Calculated properties

formula; space group; system; theory; remark; lattice strain perpendicular to the (0001) planes [%]
rhombohedral ZnAuNiY; R3m; +2.25% biaxial strain in the (0001) plane; DFT-r2SCAN; -; -2.767
rhombohedral NbS₂ (niobium disulphide); R3̄m; -1% biaxial strain in the (0001) plane; r²SCAN+D3(BJ); -; 0.394
hexagonal NiHfP; P6̄m2; +2.4% biaxial strain in the (0001) plane; DFT-r2SCAN; -; -2.264
hexagonal Pd₂Ge; -; -1% biaxial strain in the (0001) plane; DFT-r2SCAN; -; 1.654
trigonal MoTaS₃Te; P3m1; +2% biaxial strain in the (0001) plane; r²SCAN+D3(BJ); -; -0.728
rhombohedral ordered Sc₀.₂₅In₀.₂₅Al₀.₅N; R3̄m; -3.6% biaxial strain in the (0001) plane; DFT-r2SCAN; -; 1.285
rhombohedral ordered In₀.₂₅Ga₀.₇₅As₀.₂₅Sb₀.₇₅; R3m; -3% biaxial strain in the (0001) plane; DFT-r2SCAN; -; 1.485
MgCdHg4Te6; P3m1; +1.5% biaxial strain in the (0001) plane; DFT-r2SCAN; -; -1.234
trigonal SnLiRbCl₆; P312; +0.8% biaxial strain in the (0001) plane; DFT-HSE06; -; -0.764
4H-SnS2; P63mc; +3% biaxial strain in the (0001) plane; r²SCAN+D3(BJ); -; -2.320
rhombohedral InZnAsSe; R3m; +0.5% biaxial strain in the (0001) plane; DFT-HSE06; -; -0.305
rhombohedral ordered Sc₀.₂₅In₀.₂₅Ga₀.₅N; R3̄m; +2.4% biaxial strain in the (0001) plane; DFT-PBEsol; -; -1.121
AuSn2Sb; R-3m; +1% biaxial strain in the (0001) plane; DFT-r2SCAN; -; -1.486
rhombohedral Ga₃In₂NAs₄; R3m; +3% biaxial strain in the (0001) plane; DFT-r2SCAN; -; -1.413
trigonal Sn₂CdSe₂Te; P3m1; -3% biaxial strain in the (0001) plane; DFT-r2SCAN; -; 3.905
trigonal LaCaNaF₆; P3; -2% biaxial strain in the (0001) plane; DFT-r2SCAN; -; 1.678
rhombohedral ordered Sn₀.₅Ge₀.₅; R3̄m; +2% biaxial strain in the (0001) plane; DFT-r2SCAN; -; -1.019
trigonal Mn₂SrSb₂; P3̄m1; +1% biaxial strain in the (0001) plane; DFT-PBEsol; not the ground state; -0.706
rhombohedral InS (indium(II) sulfide); R3m; -3.6% biaxial strain in the (0001) plane; r²SCAN+D3(BJ); -; 2.583
Pb2SnSTe2; P3m1; -1.6% biaxial strain in the (0001) plane; DFT-r2SCAN; -; 0.668
MgHg4S4Se; R3m; -0.8% biaxial strain in the (0001) plane; DFT-r2SCAN; -; 0.760
NaInSe2; P-3m1; -2% biaxial strain in the (0001) plane; DFT-r2SCAN; -; 0.991
Sr2TeI2; P-3m1; +2% biaxial strain in the (0001) plane; HSE06+D3; -; -1.976
In2AlN3; P-3m1; +2.4% biaxial strain in the (0001) plane; DFT-r2SCAN; -; -1.009
Cd3ZnS3Te; P3m1; +1.5% biaxial strain in the (0001) plane; DFT-r2SCAN; -; -1.190
hexagonal IrNaTe₂; P6₃/mmc; +0.75% biaxial strain in the (0001) plane; DFT-HSE06; -; -0.655
trigonal AlB₇N₈; P3m1; +1% biaxial strain in the (0001) plane; DFT-r2SCAN; -; -0.154
ScZn2; P6/mmm; -2% biaxial strain in the (0001) plane; DFT-r2SCAN; -; 1.560
trigonal Zr₃S₄Te₂; P3̄m1; +0.5% biaxial strain in the (0001) plane; r²SCAN+rVV10; -; -0.275
trigonal Nb₅TaS₆; P3̄1m; +3% biaxial strain in the (0001) plane; DFT-r2SCAN; -; -2.188
Mg2PbS3; P-3m1; +1% biaxial strain in the (0001) plane; DFT-r2SCAN; -; -0.668
rhombohedral ordered CdSe₀.₂Te₀.₈; R3m; -1% biaxial strain in the (0001) plane; DFT-HSE06; -; 0.790